Computed values

1. GeSi5N8 [I-4]: PBE+D3(BJ) theoretical band gap 3.67 eV
2. AgGaSeTe [Cc], -2.4% biaxial strain in the (001) plane: GLLB-SC theoretical band gap 0.95 eV